{"compound": "cooperite (platinum(II) sulfide)", "system": "on the r2SCAN structure", "method": "TASK", "calculated least direct gap [eV]": 1.12, "experiment": "optical gap 0.8 eV (300 K, direct)"}